Computed values

IrCuAl₂ (space group P-6m2) by SOGGA11 → D(E) averaged from about 0.2 eV below to about 0.2 eV above E_F 0.565 states/eV per atom, ⟨v_F⟩ 4.735 10⁵ m/s, unscreened plasma energy averaged over polarisation directions 6.354 eV, ħω_p,ab 5.484 eV, intraband plasma frequency ω_p (E ∥ c) 7.808 eV, product of resistivity and electron mean free path, averaged over directions 8.323 10⁻¹⁶ Ω m²